First-principles data

- modderite (CoAs): r2SCAN meta-GGA G-modulus 87 GPa, Young's modulus 220 GPa